Formula & Symmetry & System & Functional & Remark & Result \\
\hline
monoclinic HfO2 & P21/c & interstitial Co, net spin 2 μB at charge +3 and 1 μB at charge +2 & HISS & such values missed their lab check & vertical emission energy if radiative (electron capture at charge +3) 4.30 eV; vertical photoionization energy (electron release from charge +2) 6.19 eV \\
alpha-quartz SiO2 & P3221 & interstitial C, net spin 1 μB at charge +1 and 0 μB at charge 0 & HISS & one charge is never the lowest (negative U); the same atoms are lower as another defect; such values missed their lab check & vertical emission energy if radiative (electron capture at charge +1) 4.41 eV; vertical photoionization energy (electron release from charge 0) 7.08 eV; vertical emission energy if radiative (hole capture at charge 0) 1.89 eV; vertical photoionization energy (hole release from charge +1) 4.56 eV \\
monoclinic zirconia & P21/c & Si-for-Zr substitution (SiZr), spin-polarized, total moment 0 μB at charge state 0 and 1 μB at charge state -1, not the lowest-energy structure but a metastable one at charge state 0 & DD-r2SCAN & the host also self-traps holes; such values missed their lab check & vertical emission energy if radiative (hole capture at charge -1) 2.77 eV \\
β-Si3N4 & P63/m & N on Si's site, net spin 1 μB at charge +2 and 0 μB at charge +1 & DD-r2SCAN & a lower electronic state was found; such values missed their lab check & vertical emission energy if radiative (electron capture at charge +2) 4.51 eV; vertical photoionization energy (hole release from charge +2) 2.44 eV \\